## gas-phase reaction TeMe(SMe) → TeMe + SMe
r2SCAN-D4//PBE0-D3(BJ) results
remark: not checked against measurements; spin-orbit coupling is treated only roughly
bond dissociation enthalpy at 298 K: 203.8 kJ/mol

## amorphous InGaZnO4 of low density (5.53 g/cm³), O atom (bonded to 1 In, 1 Ga and 2 Zn; to 2 In, 1 Ga and 1 Zn without the defect; 2.78 Å from the defect) at an O vacancy (charge +2; the missing O was bonded to 2 In and 2 Zn; nearest metals In at 2.0 Å, Zn at 2.5 Å, In at 2.6 Å, Zn at 3.1 Å and Zn at 3.3 Å)
LAK on r2SCAN geometries results
remark: such values missed their lab check; a learned potential made the glass; includes a lasting rearrangement of the glass
quadrupole coupling C_Q of ¹⁷O: 3.18 MHz

## SiO2 on the polar faces of 4H-SiC (model 4), C atom (bonded to 1 C at 1.53 Å and 3 Si at 1.90 to 1.93 Å; 1.2 Å from the defect's centre; 1.3 Å into the 4H-SiC from the interface at the Si face (0001) of 4H-SiC) at a regular C-C bond with added H (charge 0; spin moment 1 μB; 1.0 Å into the 4H-SiC from the interface at the Si face (0001) of 4H-SiC) in a stack
r2SCAN ΔSCF on HSE06 geometries results
remark: atoms' shifts narrowly missed their lab check; one small model of the interface; the mean of any spin-split line; the passivant doesn't stay bonded at the defect; the named bond stays whole, and another breaks
core-level C 1s binding-energy shift (relative to the same atom without the defect): 0.10 eV

## Al(CH3)3Cl(ads) + TiCl3(ads) → Al(CH3)2Cl(ads) + Ti(CH3)Cl3(ads) on Al-terminated γ-TiAl(110)
optB88-vdW//rev-vdW-DF2 results
remark: the same calculation in rev-vdW-DF2 missed its lab check; the saddle is only one stage's, and another may be higher; DFT didn't follow the whole path
activation barrier from the separately adsorbed reactants: 0.01 eV

## Hf3Cu4Ge2 (hafnium copper germanide) (P-62m), at the r2SCAN equilibrium geometry
LAK + Boltzmann transport with a constant relaxation time results
remark: the same calculation in r2SCAN missed its lab check on Hall coefficients for a constant mean free path
ordinary weak-field Hall coefficient at 295 K (negative if electron-like) (field along a): -3.01 ×10⁻¹⁰ m³/C
ordinary weak-field Hall coefficient at 295 K (negative if electron-like) (field along c): 5.50 ×10⁻¹⁰ m³/C
ordinary weak-field Hall coefficient at 295 K (negative if electron-like) (averaged over directions): -0.172 ×10⁻¹⁰ m³/C

## β-Si3N4 (P63/m), Ca on Si's site, with the pure elements as reservoirs
r2SCAN with HSE06 band edges results
remark: not converged with the cell's size; not checked against measurements
formation energy with Fermi level in mid gap: 3.52 eV
most stable charge with Fermi level in mid gap: -2 e

## silicon-I, vacancy-Bi pair (Va(Si)–Bi(Si)), M_tot = 1 μ_B at q = 0, M_tot = 2 μ_B at q = -1
HSE06 results
remark: the spin is unsure; may be a broken-symmetry spin state
transition level above valence band (0/-1): 0.75 eV
transition level below conduction band (0/-1): 0.39 eV

## gas-phase dissociation SnMe3(SiH3) → SnMe2(SiH3) + CH3
r2SCAN-D4//ωB97X-D3(BJ) results
remark: not checked against measurements
bond dissociation energy at 0 K: 2.62 eV

## cubic rocksalt (B1) Al0.83Sc0.17N with 50% gallium substitution on the cation sublattice, zero external stress, random alloy modelled by one Ga24Al16Sc8N48 SQS
LDA results
remark: the same calculation in HSE06 missed its lab check
calculated band gap (counting any defect levels): 2.0 eV

## gas-phase reaction Al(N(CH3)2)2Br → Al(N(CH3)2)Br + N(CH3)2
r2SCAN+rVV10//PBE0-D3(BJ) results
remark: not checked against measurements
reaction enthalpy at 298 K: 345.7 kJ/mol

## the aqueous oxidation of the Si-H bond of Si(SiH3)3-H (a cluster model of silicon) by peracetic acid, 3 further explicit waters, etchant at 1 mol/L, one-step oxidation
ωB97M-V/SMD//B3LYP-D4 results
remark: this method missed its lab check; the change with temperature is unreliable; B3LYP-D4 and ωB97M-V disagree, so the saddle may be misplaced; probably too high, as this functional overestimates saddles with a long O-O bond
Gibbs energy barrier at 80 °C (largest rise from the reactants or any minimum reached first): 153.8 kJ/mol
log10 of the Eyring rate per bond in s⁻¹ (80 °C, 1 mol/L of etchant): -9.9

## isolated neutral Al–Cl atom pair, zero of energy at infinitely separated atoms, lowest electronic state obtained
scalar-relativistic r2SCAN results
remark: not checked against measurements
interaction energy (1.5 Å apart): 2.737 eV
interaction energy (1.6 Å apart): -0.565 eV
interaction energy (1.8 Å apart): -3.940 eV